Simulation summary

Compound; Space group; Case; Theory; Remark; Result
Ru3P2; P-3m1; neutral antisite Ru on the P sublattice, periodic cell with 30 atoms; LDA; -; density of electronic states g(E) within roughly 0.4 eV on either side of the Fermi level 0.593 states/eV per atom
Sc2CuGa2; P4/mbm; (100) facet, t_film = 12.9 Å; HSE12s; -; calculated bandgap 0.00 eV
SrPb3Ti4O12; Amm2; Pb-site Sb (site 1 of 3), 1/6 substitution; AM05; doubtful: the moment doesn't fit the electron count, so bands are partly filled on this k-mesh; "calculated largest energy gap near the Fermi level 2.030 eV; calculated energy gap between occupied and unoccupied states 0.000 eV"
ordered PtSe1.8Te0.2; Cm; -; PET-OMat-S (machine-learned potential); doubtful: it includes the strain energy of another functional's geometry; enthalpy of formation -0.39 eV/atom